First-principles data

## niobium tungsten boride (NbWB2) (Amm2, orthorhombic)
r2SCAN meta-GGA results
bulk elastic modulus: 315 GPa

## double perovskite OsPr2LiO6
r2SCAN meta-GGA results
bulk elastic modulus: 117 GPa